DFT results

According to DFT (r2SCAN), K2YbHgF6 (space group #5) has an Yb–F nearest-neighbor distance of 2.14 Å, a Hg–F nearest-neighbor distance of 2.50 Å and a K–F nearest-neighbor distance of 2.62 Å. According to DFT (r2SCAN), Hf2SeS2 (space group #71) has an ε2^inter(3 eV) of 7.3 and an ε2^inter(5 eV) of 6.7. At the hybrid DFT (HSE06) level, Tl3CePu2S6 (space group C2/m) shows a calculated minimum vertical gap between the valence and conduction bands of 2.33 eV. At the hybrid DFT (HSE06) level, SrLaCuSeS2 (space group #63) shows a calculated minimum vertical gap between the valence and conduction bands of 2.38 eV and a calculated Eg (with SOC) of 2.23 eV. At the r²SCAN+U level, TlCuPuBr5 (space group #15) shows an avg. Bader vol. (Tl) of 35.4 Å^3, an avg. Bader vol. (Cu) of 16.0 Å^3, an avg. Bader vol. (Pu) of 21.8 Å^3 and an avg. Bader vol. (Br) of 39.7 Å^3. At the DFT (r2SCAN) level, Zr2Ir3Pt3 (space group Pmmm) shows a σ_abs/V for a small spherical nanoparticle in water at λ = 400–700 nm of 7.3 μm²/μm³ and a σ_abs/V for a small spherical nanoparticle in water at λ = 700–1350 nm of 4.6 μm²/μm³. According to DFT (r2SCAN), Ba3Pb2MgO6 (space group #164) has a V/N of 18.2 Å3/atom. According to r²SCAN+rVV10, C12H10Cl2HgN4 (space group #2) has a VB1–VB2 splitting of 0.01 eV. According to r²SCAN+rVV10, Tl3NpSn2Se6 (space group C2/m) has a Js of 0.095 T and a degree of spin polarisation at the Fermi energy of -17 %. According to DFT (r2SCAN), Ce3Al (space group #221) has a Ce 5d PDOS at EF (states/eV/Ce atom) of 0.57, a Ce 4f PDOS at EF (states/eV/Ce atom) of 1.44 and an Al 3p PDOS at EF (states/eV/Al atom) of 0.24. According to r²SCAN+rVV10, Ba4BiTe3 (space group #221) has a real dielectric function ε1(633 nm) of 6.2 and an imaginary relative permittivity (2nk) at 633 nm of 1.6. At the DFT (r2SCAN) level, WRh5 (space group Cmmm) shows a hyperbolic spectral bandwidth Δ(ħω) of 0.00 eV and an average interband ε₂ between 800 and 2500 nm of 88.